PET-OMAD-S (machine-learned potential) run on La4N3H3 [P2/m] finished: formation energy = -0.92 eV per atom
DFT-PBE run on scandium indium aluminum nitride (Sc2In2AlN5) [#12], (100) face, 4.6 Å thick film (remark: doubtful: it includes the strain energy of another functional's geometry) finished: surface energy = 2.26 J/m²
RPBE run on carbon [#227] finished: calculated smallest direct gap = 5.545 eV; vs lab value: smallest direct gap = 7.3 eV (diamond, 298 K)
PET-OMat-S+D3(BJ) (machine-learned potential) run on Hg2GeO4 [#70], two-dimensional (2D) nanosheet, layer count 1 finished: cleavage energy = 0.92 J/m²
PBE+D3 run on demicheleite-(I) (BiSI) [Pnma], (010) surface, 4.2 Å film finished: ionization energy = 6.07 eV; vs lab value: BiSI (Pnma): ionisation energy = 6.1 eV (approximate, BiOI contamination on sample surface)
DFT-PBE run on Hf4Co7Ge6 [Im-3m], neutral Hf-on-Co antisite (6-fold site), 34-atom cell finished: density of states within about 0.4 eV of the Fermi level = 0.502 states/eV per atom
DFT-PBE run on PtNiGeSi [#26] finished: volume = 14.5 Å³ per atom
PW91 run on lead mercury telluride (PbHgTe2) [#160], two-dimensional (2D) nanosheet, layer count 1 finished: hole mass (harmonic mean over directions) = 0.104 m_e
PET-MAD-S 1.6 (machine-learned potential) run on Pb2SnSe3 [Immm], (100) surface, 10.7 Å film finished: surface energy = 0.46 J/m²
MACE-MPA-0 (machine-learned potential) run on cadmium zinc oxide (CdZn2O3) [#186], neutral vacant Zn site (site 2 of 2), 36-atom supercell, referenced to the pure elements finished: formation energy = 4.57 eV
DFT-PBE run on Li2MgC2O6 [#148] finished: formation energy = -1.98 eV per atom
DFT-PBEsol run on Li-Zn compound LiZn [#221], (110) face, 17.2 Å thick film finished: work function = 3.41 eV